Task: estimate the DFT-HSE06 result for a neutral silver antisite on the strontium site (AgSr) in SrAg2Te2 in I4/mmm, no. 139 (25-atom cell, from the pure elements) (remark: doubtful: it includes the strain energy of another functional's geometry).
Answer: defect formation enthalpy ΔHf 4.5 eV

Task: estimate the DFT-HSE06 result for a neutral vacant nitrogen site (VN) (site 4 of 6) in Ga3AlN3As in Pm, no. 6 (32-atom cell, from the pure elements) (remark: doubtful: it includes the strain energy of another functional's geometry).
Answer: defect formation enthalpy ΔHf 2.4 eV

Task: estimate the DFT-HSE06 result for a neutral tin antisite on the bismuth site (SnBi) in La6SnBi in P4/mmm, no. 123 (32-atom cell, from the pure elements) (remark: doubtful: it includes the strain energy of another functional's geometry).
Answer: defect formation enthalpy ΔHf 0.2 eV

Task: estimate the PET-MAD-S 1.6 (machine-learned potential) result for a neutral palladium antisite on the germanium site (PdGe) in Ca3PdIn3Ge2 in P31m, no. 157 (27-atom cell, from the pure elements).
Answer: defect formation enthalpy ΔHf -0.2 eV

Q: What does r²SCAN+SOC give for a neutral vacant indium site (VIn) (site 4 of 6) in In6P2As3Sb in P3m1, no. 156 (36-atom cell, from the pure elements) (remark: doubtful: it includes the strain energy of another functional's geometry)?
A: The defect formation enthalpy ΔHf is 0.2 eV.

Task: estimate the DFT-PBEsol result for a neutral vacant silver site (VAg) (site 1 of 2) in AgSbTe2 in P-3m1, no. 164 (36-atom cell, from the pure elements).
Answer: defect formation enthalpy ΔHf 0.5 eV

Task: estimate the MACE-MPA-0 (machine-learned potential) result for a neutral vacant cobalt site (VCo) in Ca2CoCuN2 in Pmmm, no. 47 (24-atom cell, from the pure elements).
Answer: defect formation enthalpy ΔHf 1.2 eV

Task: estimate the DFT-r2SCAN result for a neutral niobium antisite on the vanadium site (Nb_V) in Nb3WVC5 in R3m, no. 160 (40-atom cell, from the pure elements) (remark: doubtful).
Answer: defect formation enthalpy ΔHf -0.5 eV

Q: What does DFT-r2SCAN give for a neutral silver antisite on the zinc site (AgZn) (next to 11 Zn) in HfAgZn14 in Amm2, no. 38 (32-atom cell, from the pure elements)?
A: The defect formation enthalpy ΔHf is -0.1 eV.

Q: What does r²SCAN+rVV10 give for a neutral vacant cobalt site (VCo) in CoCuSn2 in P-6m2, no. 187 (32-atom cell, from the pure elements)?
A: The defect formation enthalpy ΔHf is 0.2 eV.

Q: What does OFR2 give for a neutral O vacancy (next to 2 Ti) in CaTi2IrO8 in Cmmm (24-atom cell, from the pure elements) (remark: doubtful: it includes the strain energy of another functional's geometry)?
A: The defect formation enthalpy ΔHf is 0.8 eV.

Task: estimate the DFT-HSE06 result for neutral hydrogen at an interstitial site (H_i) in Ta2RuCoSi2 in R-3m, no. 166 (24-atom cell, from the pure elements) (remark: doubtful: it includes the strain energy of another functional's geometry).
Answer: defect formation enthalpy ΔHf -0.3 eV

Q: What does DFT-HSE06 give for a neutral vacant zirconium site (VZr) (site 2 of 2) in ZrPdAs in P63/mmc, no. 194 (36-atom cell, from the pure elements) (remark: doubtful: it includes the strain energy of another functional's geometry)?
A: The defect formation enthalpy ΔHf is 2.9 eV.

Task: estimate the PET-MAD-S 1.6 (machine-learned potential) result for a neutral vacant ruthenium site (VRu) in K2NbRuO6 in Fm-3m, no. 225 (40-atom cell, from the pure elements).
Answer: defect formation enthalpy ΔHf 10.1 eV

Task: estimate the DFT-HSE06 result for a neutral nickel antisite on the copper site (NiCu) in Ni5CuGe2 in Pbam, no. 55 (32-atom cell, from the pure elements) (remark: doubtful: it includes the strain energy of another functional's geometry).
Answer: defect formation enthalpy ΔHf -0.3 eV

Q: What does DFT-HSE06 give for a neutral B vacancy (site 2 of 2) in LaFe3B4O12 in R32 (40-atom cell, from the pure elements) (remark: not the ground state; doubtful: it includes the strain energy of another functional's geometry)?
A: The defect formation enthalpy ΔHf is 10.6 eV.